Calculated properties

Q: What does DFT (PBE) give for a neutral Cs self-interstitial in CsInMoWO8 in P3m1 (supercell of 36 atoms)?
A: The net spin magnetisation per cell is 1 μ_B and the largest single-site spin moment (m_max) is 0.135 μ_B.

Task: estimate the revPBE+D3(BJ) result for a free-standing 2D crystal of In6Se3Te2S in Cm (2 ML) (remark: doubtful).
Answer: electron affinity χ 4.21 eV

Q: What does DFT (PBEsol) give for a (0001) slab of 4H diamond (carbon) (H-terminated 16.5 Å slab)?
A: The valence band maximum below the vacuum level is 3.32 eV.

Q: What does DFT (PBEsol) give for W4MoN5 in P-6m2?
A: The electronic density of states near the Fermi level (within about 0.4 eV) is 0.531 states/eV per atom.

Task: estimate the DFT (PBEsol) result for a (0001) slab of 4H-metallic silver in P63/mmc (16.3 Å thick layer) (remark: doubtful: the k-mesh, or the interpolation on it, may be too coarse).
Answer: work function 4.66 eV
Measurements on Ag (fcc, Fm-3m) find a work function of 4.26 eV.

Q: What does PET-OMat-S (machine-learned potential) give for a Co dopant on a Cu site in pyrite-type copper disulphide (on 1 of 8 sublattice sites)?
A: The substitutional energy is -0.94 eV.

Task: estimate the r2SCAN+D3(BJ) result for a neutral Te-on-Se antisite defect (6-fold site) in Sb2SeTe2 in P1 (pure-element reservoirs, 30-atom supercell).
Answer: ΔEf 0.38 eV

Task: estimate the DFT (r2SCAN) result for Ga2PSb in P3m1.
Answer: electronic density of states near the Fermi level (within about 0.4 eV) 0.050 states/eV per atom